First-principles data

r2SCAN+rVV10, for its lowest face run on Ba6Zn2Ga [Fmmm, no. 69] finished: surface energy = 0.31 J/m^2, work function = 2.59 eV